Calculated properties

r2SCAN meta-GGA predicts that LuWN3 (space group C2/m) has a hole eff. mass (directional harmonic avg.) of 1.956 m0.
rVV10 gives C5FeO5 (space group C2/c) (+1.2% biaxial strain parallel to (100)) (remark: doubtful) a hole eff. mass (directional harmonic avg.) of 6.040 m0.
HSE06+D3(BJ) gives C7H6N4Te (space group P-1) (remark: doubtful) a hole eff. mass (directional harmonic avg.) of 2.497 m0.
LAK gives FeLu3O6 (space group Cmc2_1) (remark: doubtful) a hole eff. mass (directional harmonic avg.) of 1.721 m0.